DFT results

crystal	functional	r(Mo···C) of the scissile bond in the transition structure [angstrom]	magnitude of the imaginary frequency at the transition state in the rigid-slab approximation [cm-1]	q_ads(TS), net Bader charge [e]	E_ZPE(TS) − E_ZPE(IS) [eV]
reaction Mo(EtCp)* → Mo* + (EtCp)* on Mo(110)	rev-vdW-DF2	3.28	71	-1.12	0.04